Within transition-state theory on rev-vdW-DF2//r²SCAN+rVV10, Mo(CO)6 adsorbed on clean TiC(100) (1.21 nm² supercell, gas pressure 10 Pa) (remark: not checked against measurements) is found to have a log10 of the equilibrium fractional coverage by the intact molecule at 250 °C, ignoring reactions of -5.3.